Computed values

Al3Nb in I4/mmm, interstitial N, D022 structure by RPBE + defect scattering theory (remark: not checked against measurements; only the initial slope, as a whole at.% may add far less) -> Δρ_0,avg/c in the dilute limit 87.4 μΩ cm per at.%
ZrO₂:Sn (Pca2₁, Sn on 12.5% of cation sites), no applied stress, random alloy modelled by one Zr₂₈Sn₄O₆₄ SQS, single-domain, axis convention: 1 the longest axis, 3 parallel to P on the fluorite-referenced branch by r²SCAN (remark: not checked against measurements) -> elastic modulus C11 225 GPa, elastic modulus C22 362 GPa, elastic modulus C33 351 GPa, elastic modulus C23 106 GPa, elastic modulus C13 39 GPa, elastic modulus C12 82 GPa
the gas-phase reaction Al(N(CH3)2)2(MeCp) → Al(N(CH3)2)2 + MeCp by a collision-limit estimate on PBE0-D3(BJ) with Lindemann falloff (remark: not checked against measurements) -> lg(k_upper / s⁻¹) at 300 °C, 100 Pa of N₂ -6.9
hydroxylated bixbyite Y2O3(111), with 3.1 bridging OH per nm², reaction OH* + MeSO3H → O3SMe* + H2O (surface group's replacement), 1.94 nm² cell by rev-vdW-DF2//r2SCAN+rVV10 (remark: not checked against measurements; the product isn't quite the equation's) -> reaction energy from separated reactants to separated products -1.37 eV, reaction energy from separated reactants to adsorbed products, before desorption -2.36 eV, desorption energy of the gas-phase product 0.98 eV
reaction CH₃N(CH₃)CHC(CH₃)O* → CH₃N(CH)CH₃* + CH₃CO* on Ni-terminated δ-Ni₂Si(100) (axes b < a < c) by harmonic transition-state theory on optB88-vdW//rev-vdW-DF2 (remark: the same calculation in rev-vdW-DF2 missed its lab check on barriers) -> log10 k_f(200 °C) in s⁻¹ 1.0, log10 k_f(300 °C) in s⁻¹ 3.4, log10 k_f(400 °C) in s⁻¹ 5.2, common logarithm of the rate constant of the back reaction in s⁻¹ per site, at 300 °C and unit coverages 4.9
adsorbate layer of CH₃ on Mo₅Si₃(110) with Si termination, slab area 1.01 × 10⁻¹⁴ cm² per cell by RPBE//rev-vdW-DF2 (remark: not checked against measurements) -> average chemisorption or physisorption energy per adsorbate at 10.9 per nm², negative if bound -1.13 eV
low-density amorphous structure of InGaZnO₄ at 4.75 grams per cubic centimetre, O atom (neighbours Zn at 1.82 Å (which has 3 O), In at 2.10 Å (5 O), In at 2.23 Å (5 O); 3.91 Å from the defect) at an O vacancy (charge 0; the missing O was bonded to 3 In and 1 Ga; nearest metals In at 2.0 Å, Ga at 2.0 Å, In at 2.2 Å, In at 2.5 Å and Zn at 3.5 Å) by LAK on r2SCAN geometries (remark: such values missed their lab check; a learned potential made the glass) -> C_Q(¹⁷O) 3.77 MHz, electric field gradient asymmetry parameter 0.61
transition state of the gas-phase silylation MoH2Cp2 + SiH2Cl2 → MoH(SiHCl2)Cp2 + H2, on the singlet potential energy surface by ωB97X-D3(BJ) -> forming-bond distance r(H–H) 0.77 Å, forming H···H Mayer bond order 0.86
a-SiO₂ slab with 4.1 surface OH per nm², reaction O-[C3H9Si]* + AlMe2(OiPr) → O-AlMe(OiPr)* + [C3H9Si]Me (AlMe2(OiPr) = isopropoxodimethylaluminium) at a full inhibitor layer of (dimethylamino)trimethylsilane (bound by SiMe3(NMe2) + H* → SiC3H9* + C2H7N; 2.8 per nm²), less one molecule per cell,, lateral cell area 1.45 nm², under 10 Pa of gas by transition-state theory on rev-vdW-DF2//r2SCAN+rVV10 (remark: not checked against measurements; one patch of a glass that a learned potential made; the slab has a lower form; with estimated vibrations) -> log10 of the forward rate constant from the adsorbed state (s⁻¹) at 250 °C -3.6
gaseous TaCl5(thf), name: pentachloro(tetrahydrofuran)tantalum by ωB97M-V//ωB97X-D3(BJ) (remark: not checked against measurements; far from the other functionals) -> VIE 10.48 eV
pair of neutral Ti and Te atoms in vacuum, lowest electronic state found, relative to the separated-atom limit by scalar-relativistic LDA (remark: not checked against measurements) -> two-body interaction energy at 0.6 Å separation 1051.6 eV, two-body interaction energy at 0.7 Å separation 613.5 eV, two-body interaction energy at 0.8 Å separation 383.4 eV, two-body interaction energy at 0.9 Å separation 252.0 eV, two-body interaction energy at 1 Å separation 168.6 eV, two-body interaction energy at 1.1 Å separation 112.6 eV
La in place of Ga at the 180° domain wall on (21-30) in wurtzite GaN, an IDB* with a kink every 2½ cells, whose step moves those kinks, charge 0, one defect per 87 Å² of wall by HSE06 on r2SCAN+rVV10 geometries (remark: not checked against measurements) -> defect binding energy at the domain wall, where positive values favour binding 0.153 eV, magnitude of the energy change of the defect from one domain to the other 0.000 eV
adsorbed SiCl₃CH₃ on Co/Si-terminated CoSi(100) by detailed balance with unit sticking on rev-vdW-DF2 (remark: this method missed its lab check on binding energies; an adsorbed state has a lower form, perhaps behind a barrier) -> log10 of the desorption rate constant in s⁻¹ at 200 °C 9.8, log10 of the desorption rate constant in s⁻¹ at 300 °C 10.9, log10 of the desorption rate constant in s⁻¹ at 400 °C 11.6
[1-210] symmetric tilt grain boundary with (50-52) boundary plane in hcp Ru by RPBE (remark: the same calculation in r2SCAN missed its lab check) -> grain boundary formation energy 1.534 J/m2
Ga dangling bond (backed by two As and one O) with added F near the interface of Al2O3 on cation-terminated In0.5Ga0.5As(001), in In₀.₅Ga₀.₅As, 0.3 Å from the lower cation-terminated In₀.₅Ga₀.₅As(001)/Al₂O₃ interface (no. 2) by HSE06 (remark: one site in one model; the site was built around H, so may be tight; a lower structure may be missing; the passivant also bonds to other atoms; not checked against measurements) -> E_pass (vs. F₂ molecules, E_F at In₀.₅Ga₀.₅As midgap, exothermic if negative) -3.69 eV, passivation reaction energy (negative if exothermic) from HF, releasing 1/2 H2 (Fermi level at mid-gap of In0.5Ga0.5As) -0.78 eV
amorphous oxide of In and Ga in the atomic ratio 1:2, Ga atom (bonded to 4 O at 1.83 to 1.88 Å), pristine, quenched model 2 by HSE06 on r2SCAN geometries (remark: such values missed their lab check; a learned potential made the glass) -> C_Q(⁷¹Ga) 12.8 MHz
4H-silicon carbide, O–As defect pair (Oᵢ–As_{Si}), 4H polytype, charge -1, on the Si site with 4 C at 1.88 to 1.89 Å, atom: As with 4 C at 1.94 Å, part of the defect by r2SCAN ΔSCF (remark: such values missed their lab check) -> As 3d core-level shift with respect to As_Si in the +1 charge state -0.82 eV, As 3d BE shift due to initial-state effects, relative to the As-on-Si defect at q = +1 -0.79 eV, final-state component of the As 3d CLS (vs. As_Si with q = +1) -0.03 eV
a free-standing (101) film of 4 cation layers cut from anatase (I41/amd) TiO2, 2×1 cell, with 2 × (O replaced by NH) on each face per 39 Å² cell by r2SCAN+rVV10 (remark: not checked against measurements) -> mean d(M–N_3c) at the surface 1.89 Å, mean Bader charge q_B of μ_3-N at the surface -1.34 e, average bond length of surface NH₂ bridging 2 metal atoms 2.13 Å, mean net Bader charge of NH₂ bridging 2 cations at the surface -0.53 e, mean d(M–O_2c) at the surface 1.84 Å, mean Bader charge q_B of μ_2-O at the surface -1.07 e
normal near-interfacial Ge-Ge bond in a nitrided-GeO₂-on-Ge structure ((001) orientation), 1.1 Å into the Ge from interface 2, total charge 0, reaction: among the atoms of Ge-Ge + H2O, a step that breaks Ge-Ge and O-H and forms Ge-H and Ge-H by HISS (remark: one path at one site in one model; a more direct path may be much lower; not checked against measurements) -> relative energy of the transition state (zero: separated neutral site and H₂O gas molecule) 2.66 eV
orthorhombic NiSi (nickel monosilicide) in Pnma, Sb dopant on a Ni site by r²SCAN (remark: not checked against measurements) -> formation energy relative to the most stable Sb site in the extreme Ni-rich limit, where a native defect has zero formation energy 4.76 eV, formation energy relative to the most stable Sb site in the extreme Si-rich limit, where a native defect has zero formation energy 0.55 eV, relative formation energy of Sb (most stable site = 0) at chemical potentials midway between the two limits 2.65 eV
Nb(CH₃)₂Cl adspecies on the Si termination of NbSi₂(10-12) by rev-vdW-DF2 (remark: the surface itself rearranges) -> smallest bond length between Nb of the adsorbate and Si of the surface 2.60 Å, shortest Nb-Nb bond length at the adsorbate/surface interface 2.95 Å, smallest bond length between C of the adsorbate and Nb of the surface 2.57 Å, smallest bond length between Cl of the adsorbate and Nb of the surface 2.60 Å, d_max(Nb-C) within the adsorbate 2.26 Å, d(Nb–Cl) in the adsorbate 2.50 Å
the aqueous equilibrium [Sr(H2O)9]²⁺ + HPO4²⁻ ⇌ [Sr(HPO4)(H2O)7] + 2 H2O, ligand, in any protonation state: phosphate by r2SCAN-D4/SMD//B3LYP-D4 with 12 explicit outer waters (remark: the same calculation in ωB97M-V/SMD missed its lab check; the method's mean absolute error on like measurements is 1.9 log units) -> binding constant expressed as log10 K at 25 °C -0.4
α-germanium telluride in R3m, Al at an interstitial site by DD-RSH-CAM (remark: the guest may have taken a host atom's site; this charge state isn't settled) -> closest aluminum–germanium distance, charge state -1 2.50 Å
Mo vacancy on Mo/Si-terminated A15 Mo3Si(211), ideal bulk truncation, energetically most favorable termination by r2SCAN + transition-state theory with r2SCAN vibrations (remark: this method missed its lab check on pure metals' adatoms; this ideal face wouldn't be stable in equilibrium) -> base-10 logarithm of the defect diffusion coefficient (cm²/s) across [01-1] at 300 °C -18.3, decimal logarithm of the thickness-weighted surface mass diffusivity δD in cm³/s at 100 °C, across [01-1], in the stoichiometric crystal -42.9, decimal logarithm of the thickness-weighted surface mass diffusivity δD in cm³/s at 300 °C, across [01-1], in the stoichiometric crystal -31.1, decimal logarithm of the thickness-weighted surface mass diffusivity δD in cm³/s at 400 °C, across [01-1], in the stoichiometric crystal -27.8